ωB97M-V/SMD//B3LYP-D4 with no outer waters run on [Cd(C₃H₃O₄)(H₂O)₅]⁺(aq), octahedral, singlet, ligand bound by 1 carboxyl O, protonated at carboxyl O; ligand, in any protonation state: malonate finished: Wiberg bond order from Cd to the ligand's carboxyl O = 0.13, lowest Wiberg bond order from Cd to water = 0.10, highest Wiberg bond order from Cd to water = 0.11